When Sc2Ni2SnTe (space group I-42d) is calculated with r2SCAN+rVV10, the energy of formation is -0.90 eV/atom.

We ran r2SCAN+rVV10 on triclinic BaLu2Hf4S12 (space group P-1) and found that its energy of formation is -2.03 eV/atom.

When orthorhombic NaAlI4 (space group Pnma) is calculated with r2SCAN+rVV10, the energy of formation is -1.01 eV/atom.

When monoclinic Be2HfZrTe2 (space group P2_1/m) is calculated with r2SCAN+rVV10, the energy of formation is -0.71 eV/atom.

We ran r2SCAN on tetragonal MgTi5Al4 (space group P4/m) and found that its energy of formation is -0.31 eV/atom.

We ran r2SCAN on Ni3Cu6Ag2Au2Al6 (space group Cmmm) and found that its energy of formation is -0.31 eV/atom.

We ran r2SCAN on trigonal ThZrBe2Si2 (space group P-3m1) and found that its energy of formation is -0.72 eV/atom.

We ran r2SCAN+rVV10 on Ca5Ag3 (space group I4/mcm) and found that its energy of formation is -0.23 eV/atom.

We ran r2SCAN on ScCo2Si2 (space group I4/mmm) and found that its energy of formation is -0.72 eV/atom.

We ran r2SCAN on orthorhombic W3TcSi8 (space group Cmcm) and found that its energy of formation is -0.33 eV/atom.

We ran r2SCAN on trigonal Hf5Cd2B8 (space group P-3m1) and found that its energy of formation is -0.86 eV/atom.

When tetragonal Ni15CuSb4 (space group P4/mmm) is calculated with r2SCAN, the energy of formation is -0.07 eV/atom.

When Ni8Pt (space group I4/mmm) is calculated with r2SCAN, the energy of formation is -0.03 eV/atom.

When BaCa(O2)2 (space group C2/m) is calculated with r2SCAN, the energy of formation is -2.05 eV/atom.

When trigonal Na2SO3 (space group P-3) is calculated with r2SCAN, the energy of formation is -1.81 eV/atom. Experiment gives it a formation enthalpy of -1090 kJ/mol (trigonal, 298 K).

When tetragonal MoRe2As7 (space group I4/mmm) is calculated with r2SCAN+rVV10, the energy of formation is -0.21 eV/atom.

We ran r2SCAN on tetragonal Ti2ZnSb3 (space group P-4m2) and found that its energy of formation is -0.37 eV/atom.

We ran r2SCAN on cubic Sr3LaAl2Ta2O12 (space group Pn-3m) and found that its energy of formation is -3.33 eV/atom.

When rhombohedral Ru8PdPt (space group R3m) is calculated with r2SCAN, the energy of formation is 0.01 eV/atom.

When monoclinic Ag3SF (space group C2/c) is calculated with r2SCAN+rVV10, the energy of formation is -0.56 eV/atom.

We ran r2SCAN+rVV10 on Ca3Cu2O4Cl2 (space group I4/mmm) and found that its energy of formation is -2.29 eV/atom.

We ran HSE06 on trigonal Sr7Mn16GeF48 (space group P31m) and found that its energy of formation is -3.19 eV/atom.

When monoclinic SbAsO4 (space group P2_1/m) is calculated with r2SCAN+D4, the energy of formation is -1.41 eV/atom.

We ran r2SCAN on orthorhombic TiTa3PbB4 (space group Immm) and found that its energy of formation is -0.74 eV/atom.

We ran r2SCAN+rVV10 on rhombohedral Sc2PS (space group R-3m) and found that its energy of formation is -1.99 eV/atom.

We ran r2SCAN on tetragonal Pt2Ti13N12 (space group I4/mmm) and found that its energy of formation is -1.76 eV/atom.

When cubic Mg27Te16Se7S4 (space group F-43m) is calculated with r2SCAN+rVV10, the energy of formation is -1.19 eV/atom.

When monoclinic Ta33Zn7 (space group P2_1/m) is calculated with r2SCAN, the energy of formation is 0.03 eV/atom.

When trigonal CuMg2ScO4 (space group P-3m1) is calculated with r2SCAN, the energy of formation is -2.75 eV/atom.

When Sc15VRu8OsPt7 (space group Cm) is calculated with r2SCAN, the energy of formation is -0.93 eV/atom.

When MnRhSb (space group F-43m) is calculated with r2SCAN, the energy of formation is -0.46 eV/atom.

We ran r2SCAN on orthorhombic MgCr3N4 (space group Cmmm) and found that its energy of formation is -0.86 eV/atom.